Simulation summary

amorphous oxide with a metal composition of In:Ga:Zn = 2:1:3, O atom (bonded to 2 In and 2 Zn; 2.18 Å from the defect) at interstitial H (charge -1; as a hydroxyl; nearest metals Zn at 2.5 Å, In at 2.5 Å, Zn at 2.5 Å, Zn at 2.6 Å and In at 2.7 Å); r²SCAN (remark: such values missed their lab check; a learned potential made the glass; it may ionize in a larger cell; metals trap two of the electrons, and in HSE06 such forms are almost never as stable as charge +1); ¹⁷O quadrupolar coupling constant C_Q: 1.61 MHz; quadrupolar asymmetry: 0.76
amorphous In2O3, H atom (neighbours In at 1.87 Å (which has 5 O), In at 2.08 Å (3 O), In at 2.38 Å (5 O); nearest O at 2.48 and 2.66 Å) at an O vacancy holding one H (charge -1; as H on metal; the missing O was bonded to 3 In; nearest metals In at 1.7 Å, In at 1.9 Å, In at 2.2 Å, In at 3.3 Å and In at 3.7 Å); HSE06 on r²SCAN geometries (remark: such values missed their lab check, which had only other elements; a learned potential made the glass; the structure isn't a minimum in HSE06; it may ionize in a larger cell; metals trap two of the electrons, and in HSE06 such forms are almost never as stable as charge +1); C_Q(²H): 0.040 MHz; quadrupolar asymmetry: 0.49